At the r2SCAN level, Mn2FeRh9 (space group P4/mmm) shows a plasma frequency of 4.26 eV, a rms Fermi velocity of 3.22 ×10⁵ m/s, a resistivity times mean free path of 9.61 ×10⁻¹⁶ Ω m², a lowest plasma frequency of 3.41 eV, a highest plasma frequency of 4.63 eV and a resistivity times mean free path along best axis of 8.33 ×10⁻¹⁶ Ω m². According to r2SCAN, Sn$_{12}$Pd$_4$Ba (space group Im$\bar{3}$) has a plasma frequency of 3.11 eV, a rms Fermi velocity of 4.60 ×10⁵ m/s and a resistivity times mean free path of 26.2 ×10⁻¹⁶ Ω m².